Calculated properties

Q: What does PBE give for cubic RbPbI3?
A: The hole mass (harmonic mean over directions) is 0.106 m_e, the shear modulus (Hill average) is 6.68 GPa, the Young's modulus (Hill average) is 17.48 GPa, the elastic constant C11 is 35.57 GPa and the elastic constant C12 is 5.05 GPa.

Task: estimate the PET-OMAD-S (machine-learned potential) result for monoclinic GeSiO4 [P21/c] (+1% uniaxial strain along [010]).
Answer: energy relative to the unstrained cell 0.689 meV/atom and uniaxial stress, positive in tension 2.568 GPa

Task: estimate the PBEsol result for cubic VN [Fm-3m] (on the lattice of NbN).
Answer: density of states within about 0.2 eV of the Fermi level 1.249 states/eV per atom, spin polarisation near the Fermi level 38.43 % and largest spin moment on one atom 0.615 μB

Q: What does PBEsol give for trigonal MoNb5CN5 [P3m1] (at 8 GPa)?
A: The volume is 10.3 Å³/atom.

Q: What does r2SCAN give for hexagonal AuAg3In2 [P-6m2]?
A: The density of states within about 0.2 eV of the Fermi level is 0.217 states/eV per atom.

Task: estimate the rSCAN result for cubic NbTa [Pm-3m].
Answer: volume 18.1 Å³/atom

Q: What does r2SCAN give for cubic BaSrTi2O6 [Fm-3m] (+1% uniaxial strain along [110])?
A: The energy relative to the unstrained cell is 1.056 meV/atom and the uniaxial stress, positive in tension is 2.945 GPa.

Q: What does PBEsol give for rhombohedral GaAlO3 [R32]?
A: The mean electron mass is 0.32 m_e.

Q: What does PBEsol give for rock salt NaF?
A: The calculated band gap is 6.11 eV.
Experiment gives NaF (Fm-3m) a band gap of 11.6 eV (NaCl structure).

Q: What does LDA give for ScSnSe2I [I-4m2]?
A: The mean electron mass is 0.18 m_e.

Task: estimate the PBE result for trigonal Bi5SbSe6 [P3m1].
Answer: calculated band gap 0.00 eV

Q: What does PBE+U give for orthorhombic LiNiSbO4 [Imma]?
A: The largest spin moment on one atom is 1.770 μB.

Task: estimate the SevenNet-l3i5+D3(BJ) (machine-learned potential) result for P4S5 [P21/m] (+3.6% shear strain between [100] and [010]) (remark: doubtful: it relaxed to a cell whose proportions differ from the given one's by over 8%).
Answer: energy relative to the unstrained cell 0.745 meV/atom and shear stress 0.301 GPa

Task: estimate the PBEsol result for 2H-SiC [P63mc].
Answer: calculated smallest direct gap 3.848 eV
Experiment gives SiC (3C, F-43m) a smallest direct gap of 6.0 eV (298 K).

Task: estimate the PBEsol result for hexagonal LiCaP [P-62m].
Answer: elastic Debye temperature 536.8 K

Task: estimate the r²SCAN+rVV10 result for trigonal NbSSe [P3m1] (remark: doubtful).
Answer: density of states within about 0.4 eV of the Fermi level 0.681 states/eV per atom

Q: What does PBEsol give for tetragonal LaEuP2O8 [I-4m2] (-2% biaxial strain in the (110) plane)?
A: The net moment is 0.50 μB/atom.

Q: What does r2SCAN give for trigonal CdHgSeTe [P3m1] (remark: without LO-TO splitting)?
A: The top optical phonon is 172 cm-1.

Q: What does vdW-DF give for orthorhombic Sn2Si3CGe4 [Imm2] (+2% biaxial strain in the (001) plane, other dimensions held)?
A: The density of states within about 0.2 eV of the Fermi level is 0.117 states/eV per atom, the energy relative to the unstrained cell is 7.829 meV/atom and the mean in-plane stress, positive in tension is 2.523 GPa.

Task: estimate the PBEsol result for tetragonal In2SbAs [P-4m2].
Answer: elastic constant C44 29.32 GPa, Poisson's ratio (Hill average) 0.300, Vickers hardness (empirical estimate) 3.375 GPa, longitudinal speed of sound in a polycrystal 3.724 km/s, transverse speed of sound in a polycrystal 1.989 km/s and elastic Debye temperature 209.8 K

Q: What does PBE give for rhombohedral TiSi3O8 [R-3m] (R3m order with 12% unlike pairs)?
A: The energy of formation is -2.63 eV/atom.

Task: estimate the BLYP result for hexagonal PdCu3InBi [P-6m2] (at 2 GPa) (remark: doubtful).
Answer: density of states within about 0.2 eV of the Fermi level 0.312 states/eV per atom

Q: What does PBE give for InN (+1% biaxial strain in the (0001) plane)?
A: The lattice constant a is 3.609 Å, the lattice constant c is 5.734 Å, the density is 6.617 g/cm³, the mean distance to the nearest neighbour is 2.190 Å, the shortest distance from N to its first shell of neighbours is 2.190 Å and the longest distance from N to its first shell of neighbours is 2.192 Å.
Experimentally, unstrained InN (P63mc) has a = 3.533, c = 5.692 Å. Experimentally, unstrained InN (wurtzite, P63mc) has a density of 6.88 g/cm³ (300 K).

Q: What does LDA give for rutile-type SiO2 (remark: doubtful: it includes the strain energy of another functional's geometry)?
A: The energy of formation is -3.05 eV/atom.
Measurements on SiO2 (P42/mnm) find a formation enthalpy of -874.4 kJ/mol (stishovite, 298 K).

Task: estimate the PBEsol result for orthorhombic HfMnO2S2 [Cmmm] (at 16 GPa).
Answer: net moment 0.49 μB/atom

Q: What does LDA give for trigonal ScGe2SbTe5 [P3m1]?
A: The mean electron mass is 0.37 m_e.

Q: What does RPBE give for rhombohedral Sc3AlO6 [R3]?
A: The lowest optical phonon at the zone centre (negative if imaginary) is 198.6 cm⁻¹.

Q: What does PET-MAD-S 1.6 (machine-learned potential) give for orthorhombic CdZnSSe [Pmm2]?
A: The volume is 23.9 Å³/atom.

Q: What does r2SCAN give for tetragonal TiGe [P4/nmm] (remark: doubtful: it includes the strain energy of another functional's geometry)?
A: The energy of formation is -0.43 eV/atom.

Q: What does MACE-MPA-0 (machine-learned potential) give for monoclinic AsP2 [P21/m] (remark: doubtful: it includes the strain energy of another functional's geometry)?
A: The energy of formation is 0.20 eV/atom.

Q: What does PBE+U give for orthorhombic Rb2FeSi2O6 [C2221]?
A: The largest spin moment on one atom is 3.710 μB.

Q: What does PBE+D3(BJ) give for orthorhombic Sb2Se3 [Pnma]?
A: The calculated smallest direct gap is 0.815 eV.
Measurements on it find a smallest direct gap of 1.17 eV (orthorhombic, 298 K).